First-principles data

1. InGaZnO4 (P2/m), Mg on Zn's site next to Zn on Ga's site, Ga and Zn ordered in rows, charge -1: r2SCAN Bader partial charge q on one oxygen atom lying 1.3 Å from the defect center -1.34 e, Bader partial charge q on one oxygen atom lying 1.5 Å from the defect center -1.38 e, Bader partial charge q on one zinc atom lying 1.6 Å from the defect center 1.32 e, Bader charge of one O atom 2.7 Å from the defect center (lower value of the 2 types at that distance) -1.38 e, partial charge q from Bader analysis of one O atom 2.7 Å away from the defect center, the higher in signed value of 2 types there -1.29 e, Bader charge of one O atom 2.8 Å from the defect center (lower value of the 2 types at that distance) -1.37 e
2. SnO2:Ta (P42/mnm, 3.12% of Sn sites, [Ta] = 8.6×10²⁰ cm⁻³), periodic dopants in the neutral charge state, lattice vectors of the r2SCAN-relaxed undoped host, spin-orbit effects omitted: TASK on r2SCAN geometries (remark: not checked against measurements) Fermi level relative to the conduction band minimum in the rigid-band model of the undoped host with the same number of electrons 1.036 eV, rigid-band DOS at E_F of the host at the same n-type carrier concentration 1.5e+21 per eV per cm³